With ωB97M-V//r2SCAN+rVV10, we obtain for the reaction Zr* + F* + Sn(acac)2(g) → Zr(acac)* + SnF(acac)(g) at a top Zr atom (originally bonded to 6 F; already out on the surface, 6.4 Å from its lattice site) on F-covered monoclinic ZrO2(-111), 18.0 F atoms/nm² (in a rebuilt form of the surface, 1.33 nm² cell) (remark: not checked against measurements; includes a rearrangement of the surface; the surface has many rebuilt forms, and lower ones may exist; the surface is metastable, as it has a lower form) a ΔE of ligand uptake of -1.18 eV.